Calculated properties

r2SCAN meta-GGA run on Zn₂Ag₈Sc [C2/m, No. 12], (110) face, 7.9 Å thin film finished: surface energy = 1.24 J m-2
r2SCAN meta-GGA run on Co₅RuTa₂ [Cmmm, No. 65] finished: unit cell dimension a = 7.305 Å, b-axis lattice constant = 7.324 Å, lattice parameter c = 3.646 Å, density ρ = 12.90 g/cm3, nearest-neighbor distance averaged over all atoms = 2.556 Å, mean Co–neighbor distance (12 nearest neighbors) = 2.580 Å
HSE06@PBE run on GeSb₂SeTe₃ [Pm, No. 6], freestanding sheet, 1-layer-thick film (remark: doubtful) finished: electron affinity = 4.80 eV
optB88-vdW run on Pd₃Pt₅ [P4/mmm, No. 123], (110) face, 3.9 Å thin film (remark: doubtful: it includes the strain energy of another functional's geometry) finished: surface energy = 2.00 J m-2
HSE06 hybrid DFT run on Al₃Pd₂Co [P4/mmm, No. 123], (110) face, 4.1 Å thin film finished: calculated energy band gap = 0.00 eV
HSE06 hybrid DFT run on Ga₂Zr₅HfO₂ [Amm2, No. 38] finished: calculated energy band gap = 0.00 eV
GGA-PBEsol run on gamma-Ni₂SiO₄, Ni-site Te (Te_Ni), site fraction 1/8 (remark: doubtful: the moment doesn't fit the electron count, so bands are partly filled on this k-mesh) finished: net spin magnetic moment per cell = 13.46 Bohr magnetons, maximum atom-resolved spin moment = 1.583 Bohr magnetons
DFT-LDA run on kesterite Cu2ZnGeS4 [I-4], P substituting for Zn, 1 in 5 finished: calculated electronic gap between occupied and empty levels = 0.102 eV
r2SCAN+rVV10 run on Ga₂TeS₄ [C2/m, No. 12] (remark: doubtful: it includes the strain energy of another functional's geometry) finished: ΔH_mix relative to Ga₂Te₅ (C2/m) and Ga₂S₅ (C2/m) = -141.0 meV/atom
PET-MAD-S 1.6 (machine-learned potential) run on Y6RhTe2 [P31m], neutral Y-on-Te antisite, 27-atom cell, from the pure elements finished: ΔEf = 3.99 eV
r2SCAN meta-GGA run on NiRuTi₂Sb₂ [I4̄2d, No. 122] finished: mh* (harmonic average over directions) = 0.710 m_e
rev-vdW-DF2 run on TiMo2RuN4 [P-3m1], S substituting for N (next to 3 Mo and 3 Ru), 1 in 16 finished: D(E) averaged from about 0.4 eV below to about 0.4 eV above EF = 0.612 states/eV per atom
r2SCAN+rVV10 run on alpha-V₂O₅, vanadium-site Mn (Mn_V), site fraction 1/8 finished: substitutional energy = 3.87 eV
r2SCAN+rVV10 run on Ni₄Ru [I4/m, No. 87], (110) face, 7.9 Å thin film finished: D(E) averaged from about 0.2 eV below to about 0.2 eV above EF = 1.611 states/eV per atom
PET-OMat-S (machine-learned potential) run on Pd₂CoFe [I4/mmm, No. 139] finished: lowest zone-center optical phonon frequency (negative if imaginary) = 119.5 1/cm
r2SCAN+SOC run on Pt₂Zr₂Mg [P4/mbm, No. 127], neutral H interstitial (Hᵢ), supercell size: 30 atoms finished: D(E) averaged from about 0.4 eV below to about 0.4 eV above EF = 0.569 states/eV per atom
HSE06 hybrid DFT run on Cu₂Ni₂Ru [R3̄m, No. 166], (101̄1) face, 8.8 Å thin film finished: E_vac − EF = 4.57 eV
r2SCAN meta-GGA run on AlGe₂Sb [I4̄2d, No. 122] finished: enthalpy of formation = 0.01 eV per atom
GGA-PBEsol run on AuCsTe, (001)-oriented film, t ≈ 14 Å, outermost Cs atoms replaced with K finished: nearest-neighbor distance averaged over all atoms = 2.946 Å, thickness between the outermost atoms = 11.60 Å, nearest-neighbor distance between a substituted site and the rest of the film = 3.518 Å
HSE06 hybrid DFT run on monoclinic NbAlO₄ [C2/m, No. 12], Nb-site Ir (Ir_Nb), 16.7% Ir doping finished: unit cell dimension a = 12.10 Å, b-axis lattice constant = 3.777 Å, lattice parameter c = 6.413 Å, average nearest-neighbor distance at the 6-coordinate dopant site = 1.957 Å, volume change per atom = -0.268 %
HSE12 run on Cd2SSe [I-42d], neutral He interstitial, 40-atom cell finished: calculated widest DOS gap near the Fermi level EF = 2.165 eV, calculated electronic gap between occupied and empty levels = 2.165 eV
HSE06+D3(BJ) run on PtZrSe₂Te₂ [P3̄m1, No. 164] finished: D(E) averaged from about 0.4 eV below to about 0.4 eV above EF = 0.209 states/eV per atom
r2SCAN meta-GGA run on Y4TaN5 [I4], (110) surface, 15.8 Å film finished: nearest-neighbor distance averaged over all atoms = 2.216 Å, film thickness measured between the outermost atomic centers = 14.71 Å, minimum interatomic distance = 1.986 Å
PBEsol+DMFT run on ZnCoSrP [P4/nmm, No. 129], (101) face, 3.5 Å thin film finished: largest long-lived d-shell local moment in the paramagnetic state = 0.275 Bohr magnetons, maximum short-time (τ = 0) d-shell moment = 1.348 Bohr magnetons, m*/m_band = 1.220